First-principles data

substitutional fluorine impurity (F_O) in amorphous In-Ga-Zn-O of composition In:Ga:Zn = 3:1:1, at an O site with original In–O bond lengths of 2.06, 2.06 and 2.17 Å, E_F at the CBM, referenced to ½F2 and ½O2 by HISS (remark: a learned potential made the glass; not checked against measurements; one site in one model) → formation energy at charge +1 -1.31 eV, formation energy at charge -1 -0.96 eV
adsorbed SiOCH3 on Si-terminated TaSi2(10-12) by RPBE//rev-vdW-DF2 (remark: the same calculation in rev-vdW-DF2 missed its lab check) → reaction energy of formation from gaseous CH4, H2O, SiH4 and H2 0.41 eV
acac adsorbed on Rh(211), acac: acetylacetonate by optB88-vdW//rev-vdW-DF2 (remark: the same calculation in rev-vdW-DF2 missed its lab check) → formation energy (gas-phase references: CH4, H2O, H2) 3.45 eV
surface-bound CH2NCH2 on (001)-oriented, Mo/N-terminated beta-phase Mo2N by optB88-vdW//rev-vdW-DF2 (remark: the same calculation in rev-vdW-DF2 missed its lab check; the program warned about an electronic state) → formation energy (gas-phase references: CH4, NH3, H2) 0.94 eV
fluorine interstitial (F_i) in a-In-Ga-Zn-O with In:Ga:Zn = 2:1:1, fluoride site at q = -1, bond lengths F–Ga 1.99 Å and F–In 2.19 Å, E_F at the CBM, referenced to ½F2 by HSE06 (relaxed in HSE06) (remark: a learned potential made the glass; not checked against measurements; one site in one model) → formation energy at charge -1 -2.94 eV
cyclo[CCHCHCHCH] adsorbed on Si-terminated C54-TiSi2(111) precovered with 8.8 Si per nm², surface cell area 1.36 nm² by RPBE//rev-vdW-DF2 (remark: the same calculation in rev-vdW-DF2 missed its lab check on clean surfaces) → formation energy w.r.t. CH4(g) + H2(g) 7.20 eV
hydrogen interstitial defect in a-In-Ga-O, In/Ga = 2/1, mean across sites, E_F at CBM, reservoir ½H2 by HISS (remark: a learned potential made the glass; not checked against measurements; some of its traps are shallow in r2SCAN, and may ionise in a larger cell) → formation energy at charge -1 0.63 eV
interstitial N2 in a-InGaZnO with In:Ga:Zn = 2:2:1, void-adjacent site where it sits as molecular N2 in charge state 0, neither N bonded to a metal, E_F at the CBM, relative to N2 gas by HISS (remark: a learned potential made the glass; not checked against measurements; without dispersion; one site in one model) → formation energy at charge 0 1.30 eV
O vacancy in the vicinity of the a-In3GaZn2O8/a-HfO2 interface, layer: amorphous HfO2, distance from interface 1: 4.4 Å, bonded atoms: 3 Hf, Fermi level: VBM of a-In3GaZn2O8, reference: O2 molecules by HISS (remark: one site in one model; not checked against measurements) → formation energy of the defect with charge q = +1 3.21 eV, formation energy of the defect with charge q = 0 6.85 eV
peroxide O-O bond arising from self-trapping of holes (net charge +2) in the amorphous In2O3 network, on atoms within a few Å of an O site at the top of the valence band, originally bonded to In at 2.14 Å, In at 2.21 Å, In at 2.31 Å, In at 2.31 Å, Fermi level at the conduction band minimum, against the perfect film by DD-PBE0 (remark: a learned potential made the glass; not checked against measurements, and a related check on crystals missed; one site in one model) → formation energy at charge +2 2.64 eV
Hf(HBr)(NH)Br on the mixed hafnium/nitrogen-terminated HfN (100) surface by optB88-vdW//rev-vdW-DF2 (remark: the same calculation in rev-vdW-DF2 missed its lab check; the program warned about an electronic state) → formation energy (reference phases: Hf(s), HBr(g), NH3(g), H2(g)) -4.08 eV
fluorine interstitial (F_i) in a-In-Ga-Zn-O with In:Ga:Zn = 1:1:4, site occupied as fluoride at defect charge -1, F shared by two Zn cations 1.93 and 2.15 Å away, electron chemical potential at the CBM, ½F2 reference state by HISS (remark: a learned potential made the glass; not checked against measurements; one site in one model) → formation energy at charge -1 -3.66 eV
amorphous gallium zinc oxide (2:1 Ga:Zn) with one O replaced by N, site: O, original coordination: 2 Ga (1.85, 1.92 Å) + 2 Zn (2.20, 2.24 Å), Fermi level: CBM, reference states: ½N2 and ½O2 by DD-PBE0 (remark: a learned potential made the glass; not checked against measurements, and a related check on crystals missed; one site in one model; may include the glass's own relaxation) → formation energy at charge +1 7.03 eV, formation energy at charge -1 2.94 eV
interstitial O in amorphous In-Ga-Zn oxide (In:Ga:Zn = 2:1:3), at a site where it rests at charge 0 as a peroxide ion, with O bonded to In at 2.09 Å, In at 2.19 Å, and O bonded to In at 2.20 Å, Zn at 2.24 Å, Fermi level at the conduction band minimum, against ½O2 by HSE (remark: a learned potential made the glass; not checked against measurements, and a related check on crystals missed; one site in one model) → formation energy at charge 0 0.97 eV, formation energy at charge -2 -0.88 eV
Al(C2H5)Cp adsorbed on Al/Sc-terminated Al3Sc(111) by r2SCAN+rVV10//rev-vdW-DF2 (remark: the same calculation in rev-vdW-DF2 missed its lab check; some starts fell apart, so it may be short-lived) → formation energy with Al(s), CH4(g) and H2(g) as reference states 6.92 eV
oxygen interstitial (O_i) in a-In-Ga-Zn-O with In:Ga:Zn = 1:2:1, at a site where it rests at charge 0 as a peroxide ion, with O bonded to Ga at 1.91 Å, Ga at 2.11 Å, and O bonded to Ga at 1.95 Å, Zn at 2.03 Å, Fermi level at the conduction band minimum, against ½O2 by HISS (remark: a learned potential made the glass; not checked against measurements, and a related check on crystals missed; a single hole may be bound too weakly; one site in one model; includes a lasting rearrangement of the glass) → formation energy at charge -1 -0.06 eV